crystal, system, functional, remark, segregation energy from the same sort of site in bulk CuAl2 (negative if bound) at the most stable site [eV]
θ-CuAl2 (112)[1-10] symmetric tilt grain boundary with Ta replacing Al, 1.21 solute atoms/nm², r²SCAN, not checked against measurements; may include another fault beside the boundary; a lower structure may exist, -0.50